DFT results

| compound | space group | functional | atomic volume [Å^3/atom] |
|---|---|---|---|
| AgBSe2 | P-1, #2 | r2SCAN+rVV10 | 23.0 |